Calculated properties

MgHgSeS (R3m), (01-15) surface by r²SCAN+rVV10 (remark: may be polar) -> surface energy 0.60 J/m²
ZrNbTc2 (Fm-3m), (111) surface by r2SCAN -> surface energy 2.87 J/m²
rhombohedral potassium niobium oxide(11-20) by r²SCAN+rVV10 -> surface energy 1.23 J/m²
BaMg2O3 (barium magnesium oxide) (Immm), (0 0 1) face by r2SCAN -> surface energy 0.93 J/m²
BaCu2In5 (Immm), (121) surface by r2SCAN -> surface energy 0.67 J/m²
CaLu2Co9 (R-3m), (01-15) surface by r2SCAN -> surface energy 1.88 J/m²
Ag2BeGeSe4(1 0 3) (I-4) by r²SCAN+rVV10 -> surface energy 0.59 J/m²
tetragonal copper(II) chromite(1 1 0) (I41/amd) by r²SCAN+U -> surface energy 1.51 J/m²
CaYAlO4 (Cmcm), (100) surface by r2SCAN -> surface energy 1.44 J/m²
BaZn2O3 (barium zinc oxide) (Cmcm), (1 0 0) face by r2SCAN -> surface energy 0.89 J/m²
LaNiZn intermetallic (P-62m), (10-10) face, ISPIN = 1 by r2SCAN -> surface energy 1.09 J/m²
Sc3Rh2Hg3 intermetallic (P-62m), (30-31) face by r2SCAN -> surface energy 1.28 J/m²
Sm2Rh3Ge (R-3m), (10-14) surface by r2SCAN -> surface energy 1.54 J/m²
orthorhombic barium metaniobate(0 0 1) (C2221) by r2SCAN -> surface energy 0.97 J/m²
ErNiGe (erbium nickel germanide) (Pnma), (1 0 1) face, ISPIN = 1 by r2SCAN -> surface energy 1.27 J/m²
GaGeSb(01-11) (P-3m1) by r²SCAN+rVV10 -> surface energy 0.79 J/m²
Hf3S (hafnium sulfide) (Cmcm), (0 1 0) face by r2SCAN -> surface energy 1.42 J/m²
Zr6Pb2O (zirconium lead oxide) (P4/mnc), (1 0 1) face by r2SCAN -> surface energy 1.06 J/m²
Ba3MoN3 (barium molybdenum nitride) (P63/m), (11-22) face by r2SCAN -> surface energy 0.67 J/m²
Ta3Cr3N (tantalum chromium nitride) (Fd-3m), (1 1 1) face by r2SCAN -> surface energy 2.64 J/m²
Zr3Ru4In (Im-3m), (321) surface by r2SCAN -> surface energy 2.39 J/m²
Zr4TiSiSb2 (I4/mcm), (310) surface by PBEsol -> surface energy 1.77 J/m²
YPt17O36 (yttrium platinum oxide) (P-3m1), (0001) face by r²SCAN+rVV10 -> surface energy 0.26 J/m²
GeSSc2(0 0 1) (I41/amd) by r2SCAN -> surface energy 0.80 J/m²
Ag16B15CdSe32(1 1 0) (I-4) by r2SCAN -> surface energy 0.18 J/m²
O9Sb3Y(1 0 -2) (P21/m) by r2SCAN -> surface energy 1.10 J/m²
wurtzite magnesium selenide(21-30) by r2SCAN -> surface energy 0.52 J/m²
BiGe3LiTe5(0001) (R3m) by r2SCAN (remark: may be polar) -> surface energy 0.39 J/m²
KPtGe2 (Cmcm), (150) surface by r2SCAN (remark: perhaps lowered by a distortion) -> surface energy 0.50 J/m²
PbSb2Te4(0001) (R-3m) by r2SCAN -> surface energy 0.04 J/m²
Co4OsAl (C2/m), (101) surface by r2SCAN -> surface energy 2.41 J/m²
GaAl7Si16O40(O2)4 (P1), (010) surface by r²SCAN+rVV10 -> surface energy 0.13 J/m²